## indium phosphide (F-43m, cubic), in tension along [100], other stresses relaxed
r2SCAN meta-GGA results
remark: on a k-mesh that may miss the band edges
theoretical energy gap E_g at tensile strain ε = 27.5%: 0.00 eV
theoretical energy gap E_g at tensile strain ε = 30%: 0.00 eV
theoretical energy gap E_g at tensile strain ε = 32.5%: 0.00 eV
theoretical energy gap E_g at tensile strain ε = 35%: 0.00 eV
theoretical energy gap E_g at tensile strain ε = 37.5%: 0.00 eV
theoretical energy gap E_g at tensile strain ε = 40%: 0.00 eV

## germanium (Fd-3m, cubic), in tension along [110], other stresses relaxed
r2SCAN meta-GGA results
remark: on a k-mesh that may miss the band edges
theoretical energy gap E_g at tensile strain ε = 12.5%: 0.00 eV
theoretical energy gap E_g at tensile strain ε = 15%: 0.00 eV
theoretical energy gap E_g at tensile strain ε = 17.5%: 0.00 eV
theoretical energy gap E_g at tensile strain ε = 20%: 0.00 eV
theoretical energy gap E_g at tensile strain ε = 22.5%: 0.00 eV
theoretical energy gap E_g at tensile strain ε = 25%: 0.00 eV

## silicon (Fd-3m, cubic), (111) cleavage with H occupying interstitial sites on the fracture plane, 3.9 H per nm² or 1 per 2 primitive cells of the plane, neutral cell, cut between atomic planes 2.36 Å apart
r2SCAN meta-GGA results
remark: on a k-mesh that may miss the band edges
theoretical electronic band gap (cleaved without relaxation, surfaces far apart): 0.20 eV

## free-standing monolayer 2H-WTe2
HSE06 hybrid DFT results
theoretical bandgap: 1.53 eV

## Σ5 (310)[001] symmetric tilt grain boundary in rutile TiO2
DFT (PBEsol) results
remark: from thin grains and few k-points, so it can be tenths of an eV off; may depend on the cell's size
theoretical bandgap: 2.03 eV

## gallium arsenide (F-43m, cubic), ordered Mg-for-Ga substitution (1 per 8 Ga sites), neutral Ga7MgAs8 cell of symmetry F-43m, in shear on (111) along [11-2], other stresses relaxed
r2SCAN meta-GGA results
remark: on a coarse k-mesh that may miss the band edges
HOMO–LUMO gap at the maximum r2SCAN stress (zero if the dopant introduces carriers): 0.00 eV

## Σ7 (111) twist grain boundary in diamond-cubic C
HSE06 hybrid DFT results
remark: from thin grains and few k-points, so it can be tenths of an eV off
theoretical bandgap: 5.68 eV
highest occupied level minus bulk valence band maximum: -0.09 eV
lowest unoccupied level relative to the bulk CBM: 0.24 eV

## magnesium oxide (Fm-3m, cubic), in tension along [100], other stresses relaxed
HSE06 on r²SCAN geometries results
remark: past the first instability in r2SCAN; on a coarse k-mesh that may miss the band edges
E_g at the highest stress reached with r2SCAN: 5.25 eV

## gallium nitride (P6_3mc, hexagonal), ordered Al-for-Ga substitution (1 per 8 Ga sites), wurtzite structure, neutral Ga7AlN8 cell of symmetry P3m1, in shear on (10-10) along [-12-10], other stresses relaxed
r2SCAN meta-GGA results
remark: on a coarse k-mesh that may miss the band edges
HOMO–LUMO gap at the maximum r2SCAN stress (zero if the dopant introduces carriers): 1.76 eV

## free-standing monolayer 1T-HfS2
G0W0@r²SCAN results
theoretical bandgap: 3.04 eV

## lithium tantalate (R3c, rhombohedral), LiNbO3-type structure, in uniaxial strain normal to (11-20), lateral lattice held
HSE06 on r²SCAN geometries results
remark: on a coarse k-mesh that may miss the band edges
E_g at the highest stress reached with r2SCAN: 5.14 eV

## aluminum nitride (P6_3mc, hexagonal), ordered B-for-Al substitution (1 per 8 Al sites), wurtzite structure, neutral Al7BN8 cell of symmetry P3m1, in shear on (10-10) along [-12-10], other stresses relaxed
HSE06 on r²SCAN geometries results
remark: on a coarse k-mesh that may miss the band edges
HOMO–LUMO gap at the maximum r2SCAN stress (zero if the dopant introduces carriers): 4.87 eV

## the (102) twin boundary in monoclinic HfO2
r2SCAN meta-GGA results
remark: from thin grains and few k-points, so it can be tenths of an eV off
theoretical bandgap: 4.69 eV

## free-standing monolayer arsenene (buckled honeycomb)
rev-vdW-DF2 results
theoretical bandgap: 1.56 eV

## lithium niobate (R3c, rhombohedral), LiNbO3-type structure, in shear on (0001) along [1-100], other stresses relaxed
HSE06 on r²SCAN geometries results
remark: on a coarse k-mesh that may miss the band edges
E_g at the highest stress reached with r2SCAN: 4.81 eV

## silicon nitride (P6_3/m, hexagonal), β-Si3N4-type structure, in uniaxial strain normal to (10-10), lateral lattice held
r2SCAN meta-GGA results
remark: on a coarse k-mesh that may miss the band edges
E_g at the highest stress reached with r2SCAN: 1.90 eV

## free-standing monolayer WSi2N4
G0W0@r²SCAN results
theoretical bandgap: 3.07 eV

## the (011) twin boundary in monoclinic ZrO2
HSE06 hybrid DFT results
remark: from thin grains and few k-points, so it can be tenths of an eV off; the two grains' band edges are offset, which narrows the gap; may depend on the cell's size
theoretical bandgap: 5.02 eV
highest occupied level minus bulk valence band maximum: 0.04 eV
lowest unoccupied level relative to the bulk CBM: 0.22 eV

## SiC (F-43m), in shear on (111) along [11-2], other stresses relaxed
r2SCAN meta-GGA results
remark: on a k-mesh that may miss the band edges
theoretical E_g at 38.5% strain in shear: 0.00 eV
theoretical E_g at 42% strain in shear: 0.00 eV
theoretical E_g at 45.5% strain in shear: 0.00 eV
theoretical E_g at 49% strain in shear: 0.00 eV
theoretical E_g at 52.5% strain in shear: 0.00 eV

## boron nitride (F-43m, cubic), in tension along [110], other stresses relaxed
r2SCAN meta-GGA results
remark: on a k-mesh that may miss the band edges
theoretical energy gap E_g at tensile strain ε = 0%: 4.98 eV
theoretical energy gap E_g at tensile strain ε = 1%: 4.84 eV
theoretical energy gap E_g at tensile strain ε = 2.5%: 4.61 eV
theoretical energy gap E_g at tensile strain ε = 5%: 4.22 eV
theoretical energy gap E_g at tensile strain ε = 7.5%: 3.84 eV
theoretical energy gap E_g at tensile strain ε = 10%: 3.48 eV

## silica (P3_121, trigonal), α-quartz structure, in tension along [10-10], other stresses relaxed
HSE06 on r²SCAN geometries results
remark: on a coarse k-mesh that may miss the band edges
E_g at the highest stress reached with r2SCAN: 2.58 eV

## gallium oxide (C2/m, monoclinic), β-gallia-type structure, axes b < c < a, β = 104°, in tension along [101], other stresses relaxed
r2SCAN meta-GGA results
remark: on a k-mesh that may miss the band edges
theoretical energy gap E_g at tensile strain ε = 10%: 2.46 eV
theoretical energy gap E_g at tensile strain ε = 10.9%: 2.42 eV
theoretical energy gap E_g at tensile strain ε = 11.7%: 2.44 eV
theoretical energy gap E_g at tensile strain ε = 12.5%: 2.46 eV

## free-standing monolayer WS2 (2H) under 2% biaxial tension
HSE06 hybrid DFT results
theoretical bandgap: 1.87 eV

## cadmium telluride (F-43m, cubic), cleavage fracture on (110) planes, cut between atomic planes 2.32 Å apart, with Cd and Te outermost on both sides
r2SCAN meta-GGA results
remark: on a k-mesh that may miss the band edges
theoretical bandgap at a rigid opening displacement of 0.15 Å: 1.13 eV
theoretical bandgap at a rigid opening displacement of 0.3 Å: 1.10 eV
theoretical bandgap at a rigid opening displacement of 0.45 Å: 1.07 eV
theoretical bandgap at a rigid opening displacement of 0.6 Å: 1.05 eV
theoretical bandgap at a rigid opening displacement of 0.8 Å: 1.02 eV
theoretical bandgap at a rigid opening displacement of 1.05 Å: 1.00 eV

## free-standing monolayer GaS
dielectric-dependent range-separated hybrid r²SCAN results
theoretical bandgap: 4.29 eV

## free-standing monolayer MoSSe (Janus 2H)
G0W0@r²SCAN results
theoretical bandgap: 2.33 eV

## tungsten diselenide (P6_3/mmc, hexagonal), cleavage fracture on (0001) planes, 2H polytype, cut between atomic planes 3.25 Å apart, with Se outermost on both sides
r²SCAN+rVV10 results
remark: on a k-mesh that may miss the band edges
theoretical bandgap at a rigid opening displacement of 0.15 Å: 1.15 eV
theoretical bandgap at a rigid opening displacement of 0.3 Å: 1.16 eV
theoretical bandgap at a rigid opening displacement of 0.45 Å: 1.18 eV
theoretical bandgap at a rigid opening displacement of 0.6 Å: 1.19 eV
theoretical bandgap at a rigid opening displacement of 0.7 Å: 1.19 eV
theoretical bandgap at a rigid opening displacement of 0.8 Å: 1.20 eV

## trimolybdenum silicide (Pm-3n, cubic), free-standing [111] nanowire (d = 0.42 nm), 8 atoms per repeat, as Mo6Si2
r2SCAN meta-GGA results
remark: partly reconstructed from the ideal cut
theoretical band gap: 0.58 eV
experimental value: undoped Mo3Si (Pm-3n): band gap 0 eV (a metal, no gap)